{"formula": "CaPd2Si2", "sg": "I4/mmm", "case": "at 6 GPa", "xc": "LDA", "V/N [Å³/atom]": 16}
{"formula": "Al3P2As", "sg": "Cc, No. 9", "xc": "GFN1-xTB (tight binding)", "V/N [Å³/atom]": 21}
{"formula": "AuBe5-type ZrNi5", "sg": "F-43m, No. 216", "xc": "PET-OMat-S (machine-learned potential)", "V/N [Å³/atom]": 12}
{"formula": "Si4C", "sg": "Imma, No. 74", "xc": "GGA-PBEsol", "V/N [Å³/atom]": 16}